Computed values

## BaSc2O(BO3)2 in R32
r2SCAN results
single-crystal elastic constant C11: 118 GPa
single-crystal elastic constant C12: 54.1 GPa
single-crystal elastic constant C13: 59.9 GPa
single-crystal elastic constant C33: 102 GPa
single-crystal elastic constant C44: 7.0 GPa
single-crystal elastic constant C14: 1.5 GPa

## brownmillerite-type Sr2In2O5
r2SCAN results
single-crystal elastic constant C44: 44.4 GPa
single-crystal elastic constant C55: 44.7 GPa
single-crystal elastic constant C66: 49.0 GPa

## KCu(CO3)F in Pmc21
r²SCAN and HSE06 results
single-crystal elastic constant C11: 112 GPa
single-crystal elastic constant C12: 44.1 GPa
single-crystal elastic constant C13: 44.1 GPa
single-crystal elastic constant C22: 70.3 GPa
single-crystal elastic constant C23: 41.3 GPa
single-crystal elastic constant C33: 113 GPa

## CBBF (CsBe2(BO3)F2) in R32
r2SCAN results
single-crystal elastic constant C11: 206 GPa
single-crystal elastic constant C12: 59.0 GPa
single-crystal elastic constant C13: 26.9 GPa
single-crystal elastic constant C33: 44.8 GPa
single-crystal elastic constant C44: 21.1 GPa
single-crystal elastic constant C14: 10.4 GPa

## Cu2InAlS4 in I-42m
r2SCAN results
single-crystal elastic constant C11: 109 GPa
single-crystal elastic constant C12: 73.1 GPa
single-crystal elastic constant C13: 66.9 GPa
single-crystal elastic constant C33: 105 GPa
single-crystal elastic constant C44: 42.9 GPa
single-crystal elastic constant C66: 48.5 GPa

## BiMg2RhO6 in R3
r2SCAN results
single-crystal elastic constant C15: 2.4 GPa

## Ca2InGaS5 in Cmc2_1
r2SCAN results
single-crystal elastic constant C44: 27.0 GPa
single-crystal elastic constant C55: 33.6 GPa
single-crystal elastic constant C66: 28.7 GPa

## betaI-lithium cobalt silicate
r²SCAN+U and HSE06 results
single-crystal elastic constant C11: 178 GPa
single-crystal elastic constant C12: 76.4 GPa
single-crystal elastic constant C13: 60.7 GPa
single-crystal elastic constant C22: 144 GPa
single-crystal elastic constant C23: 59.2 GPa
single-crystal elastic constant C33: 162 GPa

## Sr3CaSn4O12 in Pm
r2SCAN results
single-crystal elastic constant C44: 96.4 GPa
single-crystal elastic constant C55: 85.4 GPa
single-crystal elastic constant C66: 86.5 GPa
single-crystal elastic constant C15: 2.0 GPa
single-crystal elastic constant C25: 2.2 GPa
single-crystal elastic constant C35: 2.4 GPa

## BaGa4O7 in Pmn2_1
r2SCAN results
single-crystal elastic constant C44: 30.3 GPa
single-crystal elastic constant C55: 33.5 GPa
single-crystal elastic constant C66: 18.5 GPa

## Sr4LaO(BO3)3 in Cm
r2SCAN results
single-crystal elastic constant C44: 20.3 GPa
single-crystal elastic constant C55: 36.3 GPa
single-crystal elastic constant C66: 42.0 GPa
single-crystal elastic constant C15: 1.7 GPa
single-crystal elastic constant C25: 1.4 GPa
single-crystal elastic constant C35: 4.6 GPa

## Li3VO4·6H2O in R3
r2SCAN results
single-crystal elastic constant C15: 2.8 GPa

## WN2 in P6422
r2SCAN results
single-crystal elastic constant C11: 148 GPa
single-crystal elastic constant C12: 84.4 GPa
single-crystal elastic constant C13: 96.9 GPa
single-crystal elastic constant C33: 159 GPa
single-crystal elastic constant C44: 13.7 GPa

## Al5O3N3 in Pmm2
r2SCAN results
single-crystal elastic constant C11: 358 GPa
single-crystal elastic constant C12: 17.1 GPa
single-crystal elastic constant C13: 113 GPa
single-crystal elastic constant C22: 266 GPa
single-crystal elastic constant C23: 76.3 GPa
single-crystal elastic constant C33: 188 GPa

## Li2B6O9F2 in Cc
r2SCAN results
single-crystal elastic constant C46: -0.5 GPa

## BaHfGe2O7 in C2
r2SCAN results
single-crystal elastic constant C46: 18.9 GPa